Computed values

formula, symmetry, method, C44 [GPa], C55 [GPa], C66 [GPa], C15 [GPa], C25 [GPa], C35 [GPa]
Y5PdSe4, "C2/m, No. 12", r2SCAN, 35.0, 44.0, 59.7, -5.0, -16.8, 17.9